compound & space group & system & functional & result \\
\hline
tetragonal TaAlCa2O6 & P4/mmm & - & PBE & incompressibility 176 GPa \\
monoclinic Sn8S3Se3Te2 & Pm & uniaxial [100] strain of +3% & optB88-vdW & cell volume per atom 30.9 A^3/atom \\